Simulation summary

Task: estimate the r2SCAN+rVV10 result for (O2)PdF5 (space group P1).
Answer: formation enthalpy -0.9 eV atom⁻¹

Task: estimate the r2SCAN result for stannite Cu2HgSnSe4.
Answer: formation enthalpy -0.3 eV atom⁻¹

Task: estimate the r2SCAN result for silica (space group Cmc2_1).
Answer: formation enthalpy -3.0 eV atom⁻¹
Experiment gives SiO2 (low-temperature quartz, P3121) a formation enthalpy of -911.5 kJ/mol (298 K).

Task: estimate the r2SCAN result for AgPdF6 (space group P-1).
Answer: formation enthalpy -1.4 eV atom⁻¹

Q: What does r2SCAN give for 6H-Ba3ZnIr2O9?
A: The formation enthalpy is -1.9 eV atom⁻¹.

Task: estimate the r2SCAN+rVV10 result for Ag2CdSnSe4 (space group I-42m).
Answer: formation enthalpy -0.4 eV atom⁻¹
When Ag2CdSnSe4 (orthorhombic, Cmc21) is measured, the formation enthalpy is -300.8 kJ/mol (298 K, EMF).

Task: estimate the r2SCAN result for K2ZnO2 (space group Ibam).
Answer: formation enthalpy -1.5 eV atom⁻¹

Task: estimate the r2SCAN result for Ba5Nb2O10 (space group Cmc21).
Answer: formation enthalpy -3.1 eV atom⁻¹